{"formula": "Re3S5Te", "sg": "Cm, monoclinic", "xc": "rVV10", "volume [Å³ per atom]": 19.4}
{"formula": "La3Na3S3SeTe2", "sg": "Cm, monoclinic", "xc": "r²SCAN", "calculated band gap [eV]": 2.25}
{"formula": "VWN2", "sg": "P-62m", "xc": "HSEsol", "calculated band gap [eV]": 0.00}
{"formula": "SeSiTh", "sg": "I4/mmm, tetragonal", "xc": "WC", "density of states within about 0.2 eV of the Fermi level [states/eV per atom]": 0.169}